DFT results

PW6B95-D3(BJ)//ωB97X-D3(BJ) run on MoOCl₄···SiH₂ reactant complex on the gas-phase insertion pathway to MoO(SiH₂Cl)Cl₃, spin multiplicity 1 (remark: not checked against measurements) finished: ΔH(298 K) relative to separated reactants = -109.9 kJ mol⁻¹
PW6B95-D3(BJ)//ωB97X-D3(BJ) run on intermediate species in the vapor-phase ligand exchange of GaF₃ with BH₃ producing GaHF₂ and BH₂F, singlet state, old and new bonds both present (remark: not checked against measurements) finished: ΔH(298 K) relative to separated reactants = -110.5 kJ mol⁻¹
ωB97M-V//ωB97X-D3(BJ) run on reactant adduct in the vapor-phase protolysis step MoO₂Cl₂ + HCOOH → MoO₂(HCOO)Cl + HCl, spin multiplicity 1 (remark: not checked against measurements) finished: ΔH(298 K) relative to separated reactants = -37.8 kJ mol⁻¹
PBE0-D3(BJ)//ωB97X-D3(BJ) run on the reactant complex of the gas-phase abstraction RhCl3 + SiCl3 → RhCl2 + SiCl4, doublet (remark: not checked against measurements; a ground state's spin is unsure) finished: ΔH(298 K) relative to separated reactants = -267.4 kJ mol⁻¹
ωB97M-V//ωB97X-D3(BJ) run on product complex of the gas-phase ligand exchange SiH2Cl2 + Al(N(CH3)2)3 → SiHCl2N(CH3)2 + AlH(N(CH3)2)2, spin multiplicity 1 (remark: not checked against measurements) finished: ΔH(298 K) relative to separated reactants = -96.2 kJ mol⁻¹
PBE0-D3(BJ)//ωB97X-D3(BJ) run on reactant complex of the gas-phase reaction Al(CH3CH(CH3)O)(CH3)2 + Si(OH)(OSiH3)3 → Al(CH3CH(CH3)O)(CH3)(OH) + Si(CH3)(OSiH3)3, singlet; second reactant: a molecular model of a lone silanol; surface modeled: silica (remark: not checked against measurements) finished: ΔH(298 K) relative to separated reactants = -96.3 kJ mol⁻¹
PW6B95-D3(BJ)//ωB97X-D3(BJ) run on the reactant complex of the gas-phase oxidative addition Ir(acac)(CO) + SiH2Cl2 → IrH(SiHCl2)(acac)(CO), singlet; acac: acetylacetonate (remark: not checked against measurements) finished: ΔH(298 K) relative to separated reactants = -98.3 kJ mol⁻¹
PBE0-D3(BJ)//ωB97X-D3(BJ) run on post-reactive complex in the gas-phase abstraction reaction of MoF₅ with CH₃ to give MoF₄ and CH₃F, spin multiplicity 3 (remark: not checked against measurements) finished: ΔH(298 K) relative to separated reactants = -121.8 kJ mol⁻¹